First-principles data

Task: estimate the DFT-HSE06 result for HfVN2 [P4/mmm] (spins ferromagnetic).
Answer: theoretical E_gap 0.00 eV

Q: What does WC give for HfTaCSi [R3m, no. 160] (at 10 GPa)?
A: The density of states within about 0.2 eV of the Fermi energy is 0.627 states/eV per atom and the average Fermi velocity is 4.134 10⁵ m/s.

Q: What does PET-OMAD-S (machine-learned potential) give for SrAg2Al2 [I4/mmm] (remark: without LO-TO splitting)?
A: The ω_max(Γ) is 310 cm⁻¹.

Q: What does PET-MAD-S 1.6 (machine-learned potential) give for Na2In2S3 [C2/m, no. 12] ((010) plane strained biaxially by -0.8%)?
A: The energy relative to the unstrained structure is 0.765 meV per atom and the average in-plane stress (σxx + σyy)/2 (tensile > 0) is -0.605 GPa.

Task: estimate the DFT-PBE result for SnSi6C3 [Cm].
Answer: density of states within about 0.2 eV of the Fermi energy 0.211 states/eV per atom

Task: estimate the PET-OMat-S (machine-learned potential) result for Ti3V3C2N4 [C2/m, no. 12] ((001) plane strained biaxially by +2.4%).
Answer: energy relative to the unstrained structure 16.60 meV per atom and average in-plane stress (σxx + σyy)/2 (tensile > 0) 11.20 GPa

Q: What does DFT (LDA) give for Mn3AuZn4 [Cmmm, no. 65]?
A: The net magnetization is 1.02 μ_B/atom.

Q: What does GFN1-xTB (tight binding) give for brookite (titanium dioxide)?
A: The theoretical minimum direct energy gap is 2.122 eV.
Experiment gives TiO2 (Pbca) a band gap of 3.2 eV (brookite).

Q: What does PBEsol+D3(BJ) give for BiSbS3 [R3m] (on the lattice of BiSbSe3)?
A: The theoretical minimum direct energy gap is 0.532 eV.

Q: What does DFT-PBEsol give for Hf2ZrTiO8 [P2, no. 3] ((001) plane strained biaxially by +2%) (remark: doubtful)?
A: The energy relative to the unstrained structure is 8.868 meV per atom.

Task: estimate the DFT-PBE result for CdZn2Te3 [P3m1, no. 156] ([1-100] axis strained uniaxially by +1%) (remark: without LO-TO splitting).
Answer: ω_max(Γ) 176 cm⁻¹

Q: What does SevenNet-l3i5+D3(BJ) (machine-learned potential) give for Y2GeSiO7 [Cm, no. 8]?
A: The average volume per atom is 13.7 Å³ per atom.

Task: estimate the DFT-r2SCAN result for LuCu4Al8 [I4/mmm, no. 139].
Answer: average volume per atom 14.8 Å³ per atom

Task: estimate the DFT-PBEsol result for Al2S3 [Cc] (-4.5% biaxial strain in the (001) plane).
Answer: maximum first-shell S–neighbour separation r_max 2.315 Å and out-of-plane strain normal to (001) 1.748 %

Task: estimate the GLLB-SC result for ordered MoS1.75Se0.25 [P3m1, no. 156] (remark: doubtful).
Answer: effective mass of electrons 0.66 m0

Task: estimate the MACE-MPA-0 (machine-learned potential) result for a freestanding sheet of ZrSeTe.
Answer: E_form -1.02 eV/atom